The recoil ejection of SiHCl from the surface of (2×1)-reconstructed Si(100) surface with one H per dimer atom, to which 2.5 HCl per nm² are then added (one run with SiHCl recoiling as a unit at an initial 7.115 eV along the outward normal, bound to the surface by 2 Si–Si bonds, its Si starting 3.12 Å below the uppermost atom, 1.18 nm² supercell at 0 K) was studied in r2SCAN molecular dynamics, where its maximum atomic displacement in the slab as the SiHCl clears the surface equals 0.64 angstrom. The recoil ejection of HBr from the surface of HfO₂(1̄11) (monoclinic), bare slab with 6.9 HBr per nm² added (one trajectory at 0 K in a 1.31 nm² cell, HBr (no covalent bonds to the surface, Br highest) recoiling as a whole along the outward normal with 0.3131 eV) was studied in r2SCAN molecular dynamics, where its maximum atomic displacement in the slab as the HBr clears the surface equals 0.72 angstrom.